formula, symmetry, system, theory, remark, result
Sn-doped Au Σ5 (310)[001] symmetric tilt grain boundary (fcc), -, "replacing Au at the most compressed boundary site, coverage of one solute atom per 0.54 nm²", r2SCAN, this method missed its lab check, segregation energy from substitutional solution in bulk gold (negative when the solute is bound) -0.27 eV
the reaction Ru(cyclo[C(CHCH3)CHCHCHCHCH])* → Ru* + cyclo[C(CHCH3)CHCHCHCHCH]* on Ru(10-11), -, -, RPBE//rev-vdW-DF2, "close to its periodic image, so may depend on the cell's size", transition-state energy relative to the adsorbed reactant 1.24 eV
gas-phase reaction Al(dmap)I2 → Al(CH3NCH2CH(CH3)O)I2 + CH3, -, dmap: 1-dimethylamino-2-propoxide, a collision-limit estimate on r2SCAN-D4//PBE0-D3(BJ) with Lindemann falloff, not checked against measurements, "log k upper limit (base 10, k in s⁻¹) at 300 °C and 100 Pa N2 -5.4"
the gas-phase dissociative ionization e⁻ + RuOBr2 → RuOBr⁺ + Br + 2 e⁻, -, -, CCSD(T)//ωB97X-D3(BJ), not checked against measurements; some of this molecule's thresholds have a large triples correction; a ground state's spin is unsure; spin-contaminated, thermochemical threshold at 0 K 11.95 eV
amorphous InGaZnO4 (cooled at 3 K/ps), -, "O atom (bonded to 2 In and 1 Ga; to 1 In, 1 Ga and 1 Zn without the defect; 3.72 Å from the defect) at an O vacancy (charge 0; the missing O was bonded to 2 In and 1 Zn; nearest metals In at 1.8 Å, In at 1.9 Å, Zn at 2.0 Å, Ga at 3.0 Å and Zn at 3.4 Å)", HSE06 on r2SCAN geometries, such values missed their lab check; a learned potential made the glass, ¹⁷O quadrupolar coupling constant C_Q 5.47 MHz
gas-phase dissociative electron attachment e⁻ + CuCp(OH2) → CuCp⁻ + H2O, -, -, B2GP-PLYP-D3(BJ)//ωB97X-D3(BJ), not checked against measurements; a structure keeps a stray imaginary mode, thermochemical threshold at 0 K 0.08 eV
one H sitting in an O vacancy of amorphous Ga-Zn oxide having Ga:Zn = 1:2, -, "q = 0, d(H–Ga) = 1.65 Å, d(H–Zn) = 1.94 Å, d_min(H···O) = 2.70 Å", r2SCAN, a learned potential made the glass, Bader charge on H -0.42 e
"interfacial B in the Ir(111)/Ta-TaN(0001) coincidence interface (Ta-terminated TaN, WC structure type)", -, "interfacial solute density of one atom per 1.02 nm², 16:13 surface cells in coincidence at 13.9°, TaN side strained by 2.7% and 2.7%", RPBE, "the same calculation in r2SCAN missed its lab check; an idealized interface, with no sites tried inside the TaN; the conductor would break within itself first", "solute-induced change in the work of separation per solute atom in the Rice-Wang model, solute on the TaN side after fracture (negative = embrittling) -0.17 eV"
Ge-I, -, "Ta hopping between interstitial positions, path: the lowest for long-range travel, charge +1", r2SCAN, this method missed its lab check, "minimum eigenvalue of ΔPij = Pij(saddle) − ⟨Pij(ground state)⟩, averaged over orientations, P being the elastic dipole tensor (positive for expansion) 3.2 eV; intermediate principal value of the saddle-point elastic dipole tensor relative to the orientation-averaged ground state (positive = expansive) 5.9 eV; largest principal value of the saddle-point elastic dipole tensor relative to the orientationally averaged ground-state dipole tensor (positive for lattice expansion) 12.7 eV"
ring-closed C(CH2CH3)(SiI3)CHCHCHCH adsorbed on the silicon-terminated (111) face of NiSi2, -, -, rev-vdW-DF2, -, shortest C–Si bond length between adsorbate and surface 1.98 Å; largest C-C bond length inside the adsorbate 1.58 Å; d(C–Si) in the adsorbate 1.94 Å; largest Si-I bond length inside the adsorbate 2.49 Å
wurtzite AlN, -, "Si–vacancy complex (SiAl–VN), most stable geometry for each charge state", DD-r2SCAN, not checked against measurements, "lowest principal elastic dipole moment at charge +1 and EF = Ev (positive sign: defect expands the lattice) -10.5 eV; P2 (principal elastic dipole components ordered P1 ≤ P2 ≤ P3, positive = expansive), q = +1, EF = E_VBM -4.4 eV; maximum principal elastic dipole, charge +1, EF − E_VBM = 0 (positive for expansion) 4.0 eV"
I in place of one Al atom in the top plane of the Al/Ni-terminated NiAl(110) surface, -, I relaxes off the site, rev-vdW-DF2, "metastable, as the impurity lies lower away from the site", z(I) − z(top atoms of clean surface) 1.34 Å; shift of I from its lattice site 1.40 Å; nearest-neighbor I–Ni distance 2.66 Å; nearest-neighbor I–Al distance 2.96 Å; I Bader charge -0.31 e; maximum host-atom displacement Δr_max 0.12 Å
monoclinic HfO2, P21/c, "substitutional B impurity at the Hf site (BHf), charge +1, spin 1, about C1 symmetry, nucleus: Hf with 7 O at 2.02 to 2.34 Å, 4.03 Å from the atom with the most spin", DD-PBE0 on HSE06 geometries, "a lower, rearranged state exists; the isotropic part lacks core polarization", A_iso(¹⁷⁷Hf) -16.5 MHz; b(¹⁷⁷Hf) in A∥ = a + 2b 0.52 MHz
Br⁺ + Si + 2e⁻ channel in the electron ionization of gas-phase SiBr, -, -, PBE0-D3(BJ)//ωB97X-D3(BJ), not checked against measurements, thermochemical threshold at 0 K 15.55 eV
gaseous Ir(iPr-amd)(CO)2⁺, -, "doublet, cation of: dicarbonyl(N,N'-diisopropylacetamidinato)iridium", ωB97X-D3(BJ), -, shortest Ir–N bond length (central atom to ligand) 2.033 Å; largest Ir–N separation between centre and ligand 2.046 Å; r(Ir-C) (center to ligand) 1.897 Å; C–Ir–C angle 88 °; smallest C–Ir–N valence angle 104 °; θ_max(C–Ir–N) 168 °
process CdH2(g) + e⁻ → CdH(g) + H⁺(g) + 2e⁻, -, -, CCSD(T)//ωB97X-D3(BJ), not checked against measurements, thermochemical threshold at 0 K 16.63 eV
product complex of the gas-phase ligand exchange Ir(acac)(cod) + AlH3 → IrH(cod) + AlH2(acac), -, "singlet; acac: acetylacetonate, cod: 1,5-cyclooctadiene", PBE0-D3(BJ)//ωB97X-D3(BJ), not checked against measurements, H − H(separated reactants) at 298 K -299.4 kJ/mol
amorphous InGaZnO_x (In/Ga/Zn molar ratio 2/1/1), -, "O atom (bonded to 2 In and 2 Ga; to 2 In and 1 Ga without the defect; 2.19 Å from the defect) at an O vacancy holding two H (charge +2; as one H on metal and a hydroxyl; the missing O was bonded to 2 Ga and 1 Zn; nearest metals Ga at 1.8 Å, Ga at 1.9 Å, Zn at 2.1 Å, Ga at 2.5 Å and Ga at 3.7 Å)", r2SCAN, such values missed their lab check; a learned potential made the glass, ¹⁷O quadrupolar coupling constant C_Q 2.92 MHz; electric field gradient asymmetry parameter 0.83
gaseous OsCl, -, name: osmium monochloride, binary-encounter-Bethe (BEB) theory on Hartree-Fock orbitals with an ωB97M-V threshold, not checked against measurements; its ionization threshold is unsure; Hartree-Fock's electronic state may differ from DFT's, "electron-impact ionization rate constant (Maxwellian EEDF, Te = 2 eV) 3.9e-16 m³/s; electron-impact ionization rate constant (Maxwellian EEDF, Te = 3 eV) 2.8e-15 m³/s; electron-impact ionization rate constant (Maxwellian EEDF, Te = 5 eV) 1.6e-14 m³/s; electron-impact ionization rate constant (Maxwellian EEDF, Te = 10 eV) 7.3e-14 m³/s"
gas-phase reaction MoO2F2 + H2 → MoO2HF + HF, -, -, transition-state theory on r2SCAN-D4//PBE0-D3(BJ), not checked against measurements, log10 of the pseudo-first-order rate constant in s⁻¹ at 100 Pa of co-reactant and 200 °C -12.9; log10 of the pseudo-first-order rate constant in s⁻¹ at 100 Pa of co-reactant and 300 °C -9.9; log10 of the pseudo-first-order rate constant in s⁻¹ at 100 Pa of co-reactant and 400 °C -7.9
amorphous Si3N4 surface with 4.3 NH2 nm⁻² and 4.3 NH nm⁻², -, "reaction [C5HF6O2]* + HfCl4 → Cl* + [C5HF6O2]HfCl3 at a full inhibitor layer of hexafluoroacetylacetone (enol) (bound by Hhfac + NH2* → C5HO2F6* + NH3; 1.7 per nm²), 1.16 nm² slab cell, gas phase at 10 Pa", transition-state theory on HSE06-D3(BJ)//r2SCAN+rVV10, not checked against measurements; its edge-sharing tetrahedra may be unusually reactive; one patch of a glass that a learned potential made; the slab has a lower form; with estimated vibrations, log10 of the rate constant from the adsorbed state in s⁻¹ at 250 °C -5.1
loss of SiH3 from Ti(SiH3)4 to give Ti(SiH3)3 in the gas phase, -, -, ωB97M-V//ωB97X-D3(BJ), not checked against measurements, 0 K bond dissociation energy 1.57 eV
LuSi, Cmcm, complex of one Lu atom on an Si site and one Si vacancy, RPBE + transition-state theory with r2SCAN vibrations, the same calculation in r2SCAN missed its lab check on diffusion in compounds, "log10(D_defect,a / cm² s⁻¹) at 300 °C -28.1"
B33 ZrAl, -, "(011) surface orientation, in-plane transport direction orthogonal to [100], no grain boundaries, purely diffuse surface scattering", r2SCAN + a Boltzmann size-effect model, not checked against measurements; its bulk resistivity comes from a calculation that missed its lab check, resistivity of a 5 nm wide square wire at 295 K 98.1 μΩ·cm; resistivity of a 10 nm wide square wire at 295 K 72.5 μΩ·cm; resistivity of a 20 nm wide square wire at 295 K 60.0 μΩ·cm
amorphous indium-zinc oxide (1:3 In:Zn), -, "Zn atom (bonded to 4 O; 3.91 Å from the defect) at interstitial H (charge +1; as a hydroxyl; nearest metals Zn at 2.4 Å, Zn at 2.5 Å, Zn at 2.6 Å, In at 2.7 Å and Zn at 2.8 Å)", r2SCAN, such values missed their lab check; a learned potential made the glass; includes a lasting rearrangement of the glass, ⁶⁷Zn NQCC (C_Q) 28.7 MHz; electric field gradient asymmetry parameter 0.38
gaseous trimethylaluminium dimer (Al2Me6), -, "Al atom (bonded to 4 C; one of 2 alike), gas phase, single molecule", RPBE ΔSCF on r2SCAN+rVV10 geometries, "its lab check passed, but lacked some of these elements", Al 2p3/2 chemical shift referenced to the aluminum atom bonded to 3 Cl in the free AlCl3 molecule -3.52 eV
gaseous GeMe2Cl⁻, -, "singlet, anion of: chlorodimethylgermanium", ωB97X-D3(BJ), -, ZPE correction 1.973 eV
wurtzite-type AlN with calcium substituted on 8.33% and tantalum on 4.17% of the cation sites, -, "zero stress, one Al42Ca4Ta2N48 special quasirandom structure (SQS), single-domain", r2SCAN+rVV10, not checked against measurements, "33 component of the piezoelectric stress tensor e 1.69 C/m2; 31 component of the piezoelectric stress tensor e -0.59 C/m2; 15 component of the piezoelectric stress tensor e -0.33 C/m2; clamped-film piezoelectric coefficient e31,f -1.24 C/m2"
ion-pair production in the gas phase (e + GaH2(NH2) → GaH2⁺ + NH2⁻ + e), -, -, ωB97M-V//ωB97X-D3(BJ), not checked against measurements, thermochemical threshold at 0 K 10.25 eV
distorted cubic TaN(100) without adsorbates, -, "C atom (in CH3; bonded to 3 H, and to Ta of the surface; one of 2 alike) of reacted InMe3 (split into CH3In (on Ta) and 2 × CH3 (on Ta)), at a coverage of 0.65/nm²", PBEsol ΔSCF on r2SCAN+rVV10 geometries, "its lab check passed, but had no case like this; the thin slab distorts; the surface is metastable, as it has a lower form; the slab is probably too thin, so it may be 0.4 eV off; other products may be lower", carbon 1s electron binding energy below the Fermi level after calibration against a single experimental peak 283.70 eV
F⁻-promoted Si–O bond hydrolysis of the SiO2 cluster model Si(OH)F2-OSiH3 in water, -, "microsolvated by 3 extra waters, 1 mol/L etchant, associative route", LC-ωPBE-D3(BJ)/SMD//B3LYP-D4, this method missed its lab check; the change with temperature is unreliable, log10 of the pseudo-first-order Eyring rate constant per bond in s⁻¹ at 80 °C and 1 mol/L etchant 4.2
reaction Rh(EtCp)(chd)* → Rh(cyclo[CH2CHCHCHCHCH])(EtCp)* + H* on Rh(111), -, "chd: 1,3-cyclohexadiene", optB88-vdW//rev-vdW-DF2, this method puts whole depositions too far uphill, energy of reaction with all species adsorbed separately -2.11 eV